Computed values

compound  symmetry  measured  theory  shear elastic modulus [GPa]  Young's modulus of elasticity [GPa]
orthorhombic ZnTa2O6  -  -  r²SCAN  71  189
Sc5VRu6  Cmmm  -  r²SCAN  72  189
Ni8Si  I4/mmm  -  PBEsol  98  258
SiSe2  P21/c  -  r2SCAN+rVV10  8  21
KTa2Te4  C2/m  -  r²SCAN  18  46
Fe5Ge  C2/m  -  r²SCAN  83  214
La2BiCuS5  Pnma  -  r²SCAN  35  91
GaZr3N2  P63/mmc  -  r²SCAN  114  283
BaLa2Mn6Si6  I4/mmm  -  r²SCAN  55  129
SrCu2Zn3  P6/mmm  -  r²SCAN  30  80
SrBePF  P4/nmm  -  r²SCAN  46  115
ScAuSi  P-6m2  -  r²SCAN  74  185
Sc2WO6  Pbcn  -  r²SCAN  77  203
sillenite-type Bi12SiO20  -  shear modulus = 33 GPa, Young's modulus = 84 GPa  r²SCAN  31  80
ThSi2  I41/amd  -  r²SCAN  45  119
ScSbO4  P2/c  -  r²SCAN  90  232
brownmillerite Ba2In2O5  -  -  r2SCAN+rVV10  43  113
La4Cu3O4S4  I-42m  -  r²SCAN  40  104
K3OCl  Pnma  -  r2SCAN+rVV10  10  26
ordered HgSe0.8S0.2  R3m  -  r2SCAN+rVV10  12  35
CaRh4Ge6  I-42m  -  r²SCAN  64  167
IrVO5  C2/c  -  r2SCAN+U  47  114
CuZr15O32  P1  -  r²SCAN  100  260
FeNb4S8  P63/mmc  -  r²SCAN  58  140